Computed values

We ran r2SCAN ΔSCF on the nearest metal to an H on metal at interstitial H (charge -1) in melt-quenched amorphous InGaZnO₄ (quench rate 270 K/ps) (remark: not checked against measurements; a learned potential made the glass; some sites aren't minima in HSE06; some sites include a lasting rearrangement of the glass; most sites probably have a lower form) and found that its scatter (1σ) of the core-level Zn 2p binding-energy shift (over 14 sites where that is Zn) is 0.32 eV.
We ran ωB97M-V/SMD//B3LYP-D4 with 12 explicit outer waters and a learned potential's vibrations on the aqueous conversion of [Si(C3H2O4)(OH)3]⁻ (trigonal bipyramidal, singlet, ligand bound by 2 carboxyl O) to [Si(C3H2O4)(OH)3]⁻ (tetrahedral, singlet, ligand bound by 1 carboxyl O) (ligand, in any protonation state: malonate) (remark: not checked against measurements; unsure by about 10 kJ/mol) and found that its standard Gibbs energy change at 25 °C is 24.0 kJ/mol.